First-principles data

With r²SCAN ΔSCF, we obtain for an O atom (neighbours In at 2.15 Å (which has 6 O), In at 2.19 Å (6 O), In at 2.36 Å (6 O), Zn at 2.39 Å (5 O)) in amorphous InGaZnO_x (In/Ga/Zn molar ratio 1/1/4) (defect-free, quenched sample 4) (remark: not checked against measurements; a learned potential made the glass) a XPS chemical shift ΔE_b of the O 1s level relative to its mean in the defect-free film of -0.20 eV.

With r²SCAN ΔSCF on HSE06+D3(BJ) geometries, we obtain for an O atom (bonded to 1 O at 1.46 Å and 2 Hf at 2.17 to 2.18 Å; 0.0 Å from the defect's centre; 1.8 Å into the amorphous HfO2 from the interface) at an O dangling bond (backed by two Hf) (charge +1; 1.8 Å into the amorphous HfO2 from the interface) in a stack of amorphous HfO2/monolayer MoS2 stack (remark: atoms' shifts narrowly missed their lab check; one small model of the interface) an O 1s core-level shift relative to the same atom in the defect-free structure of 0.98 eV.

With r²SCAN ΔSCF on HSE06+D3(BJ) geometries, we obtain for an O atom (bonded to 2 Hf at 1.94 to 1.98 Å with an angle of 109°; 3.0 Å from the defect's centre; 1.2 Å into the amorphous HfO2 from the interface) at an O dangling bond (backed by one Hf) with F in place of the O (charge 0; 1.3 Å into the amorphous HfO2 from the interface) in a stack of amorphous HfO2/monolayer WSe2 stack (remark: atoms' shifts narrowly missed their lab check; one small model of the interface) an O 1s core-level shift relative to the same atom in the defect-free structure of -0.18 eV.

Calculations on a Zn monovacancy complexed with Sn substituting for Zn (V_Zn–Sn_Zn) in ZnO (charge 0, atom: O with 3 Zn at 1.88 to 1.89 Å, 2.1 Å from the defect) with r²SCAN ΔSCF (remark: such values missed their lab check) yield a change in oxygen 1s binding energy from its perfect-crystal value of -1.22 eV, an initial-state O 1s binding-energy shift with respect to the pristine crystal of -1.24 eV and a screening contribution to the O 1s binding-energy shift with respect to the pristine crystal of 0.02 eV.

With HSE06 ΔSCF on r²SCAN geometries, we obtain for an O atom (neighbours Zn at 2.02 Å (which has 3 O), Zn at 2.10 Å (4 O), Zn at 2.11 Å (5 O), In at 2.17 Å (5 O); 2.53 Å from the defect) at an O vacancy holding two H (charge 0; as two H on metals; the missing O was bonded to 1 In and 3 Zn; nearest metals Zn at 2.1 Å, Zn at 2.1 Å, Zn at 2.3 Å, In at 2.3 Å and Zn at 3.2 Å) in amorphous ternary oxide containing indium and zinc in a mole ratio of 1 to 3 (remark: not checked against measurements; a learned potential made the glass) a XPS chemical shift ΔE_b of the O 1s level relative to its mean in the defect-free film of -0.42 eV.

Calculations on an O atom (neighbours Ga at 1.85 Å (which has 4 O), Zn at 1.95 Å (4 O), Zn at 2.05 Å (5 O), Zn at 2.07 Å (4 O); 2.57 Å from the defect) at interstitial H (charge -1; as H on metal; nearest metals Zn at 1.7 Å, Zn at 1.8 Å, In at 2.1 Å, In at 3.1 Å and In at 3.3 Å) in amorphous In-Ga-Zn oxide (In:Ga:Zn = 2:1:1) with r²SCAN ΔSCF (remark: not checked against measurements; a learned potential made the glass; usually not the lowest form at this charge; without the cell's charged background, about 0.2 eV higher per unit of positive charge) yield a XPS chemical shift ΔE_b of the O 1s level relative to its mean in the defect-free film of 0.26 eV.

With HSE06 ΔSCF, we obtain for an O atom (bonded to 1 Si at 1.66 Å and 1 P at 1.66 Å with an angle of 152°; bonded to the added P; 0.1 Å into the Si0.75Ge0.25 from the Si0.75Ge0.25/SiO2 interface at the channel's upper face) at a Si dangling bond (backed by one Ge, one O and one Si) with P in place of the Si (charge 0; 0.5 Å into the Si0.75Ge0.25 from the Si0.75Ge0.25/SiO2 interface at the channel's upper face) in a stack of HfO2/SiO2 on Si0.75Ge0.25(001) pseudomorphically strained to Si (remark: atoms' shifts narrowly missed their lab check; one small model of the interface; the alloy is an ordered stand-in) an O 1s core-level shift relative to the same atom in the defect-free structure of 0.09 eV.

Calculations on Al on Ga's site next to interstitial O in beta-Ga2O3 (C2/m) (charge 0, on the Ga site with 6 O at 1.94 to 2.07 Å and the O site with 3 Ga at 1.84 to 1.94 Å, atom: O with 1 O at 1.46 Å, 1 Al at 1.84 Å and 1 Ga at 1.87 Å, bonded to the defect's own O) with PBEsol ΔSCF on r²SCAN geometries (remark: such values missed their lab check) yield an O 1s binding energy shift with respect to the corresponding site in the pristine bulk of 1.79 eV and an O 1s BE shift referenced to the mean over O sites in the pristine host of 1.57 eV.

Calculations on a vacancy of Hf next to a vacancy of O in HfSiO4 (I41/amd) (charge -2, atom: O with 1 Si at 1.58 Å and 1 Hf at 2.06 Å, 2.2 Å from the defect) with r²SCAN ΔSCF (remark: such values missed their lab check) yield a change in oxygen 1s binding energy from its perfect-crystal value of -1.98 eV, an initial-state O 1s binding-energy shift with respect to the pristine crystal of -2.01 eV and a screening contribution to the O 1s binding-energy shift with respect to the pristine crystal of 0.03 eV.

Calculations on an O atom (of a hydroxyl; neighbours Zn at 1.96 Å (which has 5 O), Zn at 2.05 Å (4 O), In at 2.25 Å (5 O); H at 0.976 Å; 0.98 Å from the defect) at interstitial H (charge +1; as a hydroxyl; nearest metals Zn at 2.3 Å, Zn at 2.5 Å, In at 2.7 Å, Zn at 2.7 Å and In at 2.9 Å) in amorphous ternary oxide containing indium and zinc in a mole ratio of 1 to 1 with LAK ΔSCF on r²SCAN geometries (remark: a learned potential made the glass; includes a lasting rearrangement of the glass; without the cell's charged background, about 0.2 eV higher per unit of positive charge) yield a XPS chemical shift ΔE_b of the O 1s level relative to its mean in the defect-free film of 2.18 eV.

With r²SCAN ΔSCF, we obtain for Ba on Hf's site in monoclinic HfO2 (P21/c) (charge -2, atom: O with 2 Hf at 1.94 to 2.04 Å and 1 Ba at 2.40 Å, 2.4 Å from the defect) (remark: such values missed their lab check) an O 1s binding energy shift with respect to the corresponding site in the pristine bulk of -1.09 eV, an O 1s BE shift referenced to the mean over O sites in the pristine host of -1.34 eV, an initial-state term of ΔE_B(O 1s) (defective minus perfect crystal, same site) of -1.08 eV and a final-state contribution to the O 1s core-level shift relative to the same site in the perfect crystal of -0.01 eV.

With r²SCAN ΔSCF, we obtain for an O atom (neighbours Zn at 2.05 Å (which has 4 O), In at 2.09 Å (6 O), In at 2.09 Å (6 O), In at 2.19 Å (6 O)) in amorphous ternary oxide containing indium and zinc in a mole ratio of 5 to 1 (defect-free, quenched sample 2) (remark: not checked against measurements; a learned potential made the glass) a XPS chemical shift ΔE_b of the O 1s level relative to its mean in the defect-free film of 0.07 eV.